First-principles data

Task: estimate the r2SCAN with HSE06's shift result for a-Se0.76Ge0.24 (remark: a learned potential made the glass).
Answer: index of refraction at 1550 nm 2.428

Q: What does r2SCAN with HSE06's shift give for a-TiTeOx (Ti:Te = 90:10) (remark: a learned potential made the glass)?
A: The calculated Tauc bandgap Eg is 3.72 eV and the index of refraction at 633 nm is 2.429.

Task: estimate the HSE06 hybrid DFT result for a-Se0.5As0.31Ge0.19 (remark: a learned potential made the glass).
Answer: calculated bandgap without tail states 2.13 eV

Task: estimate the r2SCAN with HSE06's shift result for amorphous Sn10Te75Se15 (remark: a learned potential made the glass).
Answer: index of refraction at 1550 nm 4.815

Q: What does r2SCAN with HSE06's shift give for amorphous Sb20Ge16As5Se59 (remark: a learned potential made the glass; this method failed a lab check: Tauc gap, between like materials)?
A: The calculated Tauc bandgap Eg is 1.44 eV.

Task: estimate the r2SCAN with HSE06's shift result for a-Si0.5B0.44Na0.06O1.69 (remark: a learned potential made the glass).
Answer: calculated Tauc bandgap Eg 7.78 eV and index of refraction at 633 nm 1.478

Task: estimate the r2SCAN meta-GGA result for a-Si0.52K0.3Na0.1B0.08O1.36 (remark: a learned potential made the glass).
Answer: zero-frequency dielectric constant 5.90

Task: estimate the r2SCAN meta-GGA result for amorphous Hf66Al19Si15 oxynitride with 50% N (remark: a learned potential made the glass).
Answer: zero-frequency dielectric constant 18.2

Task: estimate the a learned potential result for amorphous aluminum silicon yttrium oxynitride (Al0.47Si0.35Y0.18O1.218N0.305).
Answer: mass density (ρ) 3.303 g/cc, number density (ρN) 80.59 atoms/nm³ and average coordination number of the cations 4.59

Task: estimate the HSE06 hybrid DFT result for a-S0.51Ge0.34Ga0.15 (remark: a learned potential made the glass).
Answer: calculated bandgap without tail states 2.16 eV

Q: What does r2SCAN+rVV10 give for a-Si0.88K0.12Ox (remark: a learned potential made the glass)?
A: The mass density (ρ) is 2.216 g/cc, the modulus of elasticity is 56.1 GPa, the average coordination number of the cations is 4.36, the mean nearest-neighbour bond distance is 1.884 Å and the energy of formation from the elements is -2.94 eV per atom.

Task: estimate the r2SCAN meta-GGA result for Ca-Ti-W metallic glass (20 at.% Ti and 10 at.% W, balance Ca) (remark: a learned potential made the glass).
Answer: mass density (ρ) 2.646 g/cc, mean coordination 12.1, mean nearest-neighbour bond distance 3.621 Å and energy of formation from the elements 0.254 eV per atom

Q: What does r2SCAN with HSE06's shift give for amorphous P10Se60Te30 (remark: a learned potential made the glass)?
A: The index of refraction at 1550 nm is 3.629.

Q: What does r2SCAN meta-GGA give for a-C-B-Si-N (20 at.% B, 20 at.% Si and 15 at.% N, balance C, mass density 2.854 g cm⁻³) (remark: a learned potential made the glass)?
A: The zero-frequency dielectric constant is 11.3.

Q: What does r2SCAN meta-GGA give for a-Ti0.67W0.24Si0.09O2.24 (remark: a learned potential made the glass)?
A: The zero-frequency dielectric constant is 19.8.

Q: What does r2SCAN+rVV10 give for a-Te0.69Sb0.31 (remark: a learned potential made the glass)?
A: The mass density (ρ) is 5.862 g/cc, the modulus of elasticity is 20.6 GPa, the mean coordination is 2.63, the mean nearest-neighbour bond distance is 2.901 Å and the energy of formation from the elements is 0.0253 eV per atom.

Task: estimate the r2SCAN meta-GGA result for a-Zn0.78Ga0.12W0.1Ox (remark: a learned potential made the glass).
Answer: zero-frequency dielectric constant 14.7

Q: What does r2SCAN+rVV10 give for a-Si0.58Mg0.27Zr0.15O1.73 (remark: a learned potential made the glass)?
A: The mass density (ρ) is 3.011 g/cc, the modulus of elasticity is 89.8 GPa, the average coordination number of the cations is 4.53, the mean nearest-neighbour bond distance is 1.838 Å and the energy of formation from the elements is -3.08 eV per atom.

Task: estimate the r2SCAN with HSE06's shift result for a-Si0.36C0.27H0.27O0.1 (mass density 2.453 g cm⁻³) (remark: a learned potential made the glass; this method failed a lab check: refractive index).
Answer: index of refraction at 633 nm 2.226

Task: estimate the r2SCAN meta-GGA result for Zr0.53B0.4Mo0.07 metallic glass (remark: a learned potential made the glass).
Answer: mass density (ρ) 6.301 g/cc, mean coordination 11.1, mean nearest-neighbour bond distance 2.780 Å and energy of formation from the elements -0.320 eV per atom

Q: What does r2SCAN with HSE06's shift give for amorphous silicon calcium aluminum oxynitride (Si0.5Ca0.42Al0.08O0.77N0.513) (remark: a learned potential made the glass)?
A: The calculated Tauc bandgap Eg is 4.87 eV and the index of refraction at 633 nm is 1.821.

Q: What does r2SCAN with HSE06's shift give for amorphous Si71P29 oxide (remark: a learned potential made the glass)?
A: The calculated Tauc bandgap Eg is 7.48 eV and the index of refraction at 633 nm is 1.493.

Q: What does r2SCAN meta-GGA give for a-Se0.84Sb0.11Si0.05 (remark: a learned potential made the glass)?
A: The zero-frequency dielectric constant is 10.1.

Task: estimate the HSE06 hybrid DFT result for a-Al0.405Mg0.3Si0.215Y0.08O1.46 (remark: a learned potential made the glass).
Answer: calculated band gap (tail states included) 5.23 eV

Q: What does r2SCAN meta-GGA give for a-La0.63Nb0.37O1.87 (remark: a learned potential made the glass)?
A: The zero-frequency dielectric constant is 22.9.

Task: estimate the r2SCAN with HSE06's shift result for a-S0.5As0.45Se0.05 (remark: a learned potential made the glass; this method failed a lab check: Tauc gap, between like materials).
Answer: calculated Tauc bandgap Eg 1.85 eV

Task: estimate the r2SCAN with HSE06's shift result for a-Si0.48Al0.32B0.2O1.74 (remark: a learned potential made the glass).
Answer: calculated Tauc bandgap Eg 6.97 eV and index of refraction at 633 nm 1.496

Task: estimate the r2SCAN meta-GGA result for amorphous Ti56Zr39B5 (remark: a learned potential made the glass).
Answer: mass density (ρ) 5.462 g/cc, mean coordination 11.9, mean nearest-neighbour bond distance 2.983 Å and energy of formation from the elements 0.0804 eV per atom

Q: What does r2SCAN with HSE06's shift give for a-ZnInSnOx (Zn:In:Sn = 64:30:6) (remark: a learned potential made the glass)?
A: The index of refraction at 633 nm is 2.173.

Task: estimate the r2SCAN+rVV10 result for amorphous Hf42Nb35La18Si5 oxide (remark: a learned potential made the glass).
Answer: mass density (ρ) 6.599 g/cc, modulus of elasticity 98.5 GPa, average coordination number of the cations 6.14, mean nearest-neighbour bond distance 2.130 Å and energy of formation from the elements -3.38 eV per atom

Q: What does r2SCAN+rVV10 give for a-Si0.74B0.26O1.87 (remark: a learned potential made the glass)?
A: The mass density (ρ) is 2.170 g/cc, the modulus of elasticity is 54.6 GPa, the average coordination number of the cations is 3.74, the mean nearest-neighbour bond distance is 1.569 Å and the energy of formation from the elements is -2.85 eV per atom.

Q: What does r2SCAN+rVV10 give for a-La0.9Nb0.1Ox (remark: a learned potential made the glass)?
A: The mass density (ρ) is 6.120 g/cc, the modulus of elasticity is 81.6 GPa, the average coordination number of the cations is 6.47, the mean nearest-neighbour bond distance is 2.420 Å and the energy of formation from the elements is -3.60 eV per atom.